Calculations on the interface of CdTe₀.₂₅S₀.₇₅ with Ga₀.₃₁₂₅In₀.₆₈₇₅As, strained to InP (110) with HSE06 + SOC yield a ΔE_v (CdTe0.25S0.75 relative to Ga0.3125In0.6875As) of -0.705 eV, a calculated bandgap of CdTe0.25S0.75 of 1.38 eV and a calculated bandgap of Ga0.3125In0.6875As of 0.500 eV.

Calculations on the interface of β-AlGa₀.₇₅In₀.₂₅O₃ with β-AlGaO₃, strained to β-Ga₂O₃ (2̄01) with a dielectric-dependent hybrid + SOC (remark: this method failed a lab check: barrier for holes) yield a ΔE_v (β-AlGa0.75In0.25O3 relative to β-AlGaO3) of 0.149 eV.

With a dielectric-dependent hybrid + SOC, we obtain for the interface of β-Al₀.₂₅In₀.₅Ga₁.₂₅O₃ with β-Al₀.₇₅In₀.₅Ga₀.₇₅O₃, strained to β-Ga₂O₃ (010) (remark: this method failed a lab check: barrier for holes) a ΔE_v (β-Al₀.₂₅In₀.₅Ga₁.₂₅O₃ relative to β-Al₀.₇₅In₀.₅Ga₀.₇₅O₃) of 0.0944 eV.

With a dielectric-dependent hybrid + SOC, we obtain for the interface of BaSnO₃ with SrZrO₃, strained to PbHfO₃ (001) a ΔE_v (BaSnO₃ relative to SrZrO₃) of -0.0218 eV, a calculated bandgap of BaSnO₃ of 3.13 eV and a calculated bandgap of SrZrO₃ of 5.93 eV.

With HSE06 + SOC, we obtain for InAs0.9375P0.0625/MgS0.375Se0.125Te0.5 on InAs(110) a ΔE_v (InAs₀.₉₃₇₅P₀.₀₆₂₅ relative to MgS₀.₃₇₅Se₀.₁₂₅Te₀.₅) of 1.07 eV, a calculated bandgap of InAs₀.₉₃₇₅P₀.₀₆₂₅ of 0.335 eV and a calculated bandgap of MgS₀.₃₇₅Se₀.₁₂₅Te₀.₅ of 2.86 eV.

With a dielectric-dependent hybrid + SOC, we obtain for the interface of SrTi₀.₅Hf₀.₅O₃ with LaScO₃, strained to BaSn₀.₅Ge₀.₅O₃ (001) a ΔE_v (SrTi0.5Hf0.5O3 relative to LaScO3) of -0.109 eV, a calculated bandgap of SrTi0.5Hf0.5O3 of 4.65 eV and a calculated bandgap of LaScO₃ of 6.18 eV.

Calculations on the interface of ZnO with Mg₀.₂₅Cd₀.₁₂₅Zn₀.₆₂₅O, strained to ZnO (0001) with HSE06 + SOC (remark: this method failed a lab check: barrier for holes) yield a ΔE_v (ZnO relative to Mg₀.₂₅Cd₀.₁₂₅Zn₀.₆₂₅O) of 0.214 eV.

Calculations on the interface of β-Ga₀.₇₅Al₁.₂₅O₃ with β-AlGaO₃, strained to β-AlGaO₃ (010) with a dielectric-dependent hybrid + SOC (remark: this method failed a lab check: barrier for holes) yield a ΔE_v (β-Ga0.75Al1.25O3 relative to β-AlGaO3) of -0.0637 eV.